DFT results

Q: What does BEEF-vdW give for a substitutional Cs impurity at the Ba site (8-fold site) in Ba3SiO5 (space group No. 140) (site fraction 1/12) (remark: doubtful: the moment doesn't fit the electron count, so bands are partly filled on this k-mesh)?
A: The net spin moment of the cell is 0.738 μB and the largest spin moment on one atom is 0.278 μB.